First-principles data

Q: What does r²SCAN give for In2Sn (C2/m)?
A: The calculated band-gap energy is 0.00 eV.